Computed values

CuAlTe2 [Pm, no. 6] by DFT-LDA (remark: doubtful) → m_e* 0.32 m₀